Formula & Space group & Case & Method & Result \\
\hline
AuAgCu2 & #123 & - & HSE06 & density of electronic states g(E) within roughly 0.2 eV on either side of the Fermi level 0.222 states/eV per atom; avg. Fermi velocity vF 10.17 10⁵ m/s; isotropic shear modulus μ (Hill approximation) 31.50 GPa; polycrystalline Young's modulus (Hill) 86.94 GPa; elastic stiffness coefficient c11 161.4 GPa; elastic stiffness coefficient c12 86.98 GPa \\
BaCaIrAgN & #74 & (001)-plane biaxial strain: +1%, cell clamped out of plane & HSE06 & density of electronic states g(E) within roughly 0.2 eV on either side of the Fermi level 0.375 states/eV per atom; elastic strain energy 3.327 meV atom⁻¹; average in-plane stress (tensile positive) 2.294 GPa \\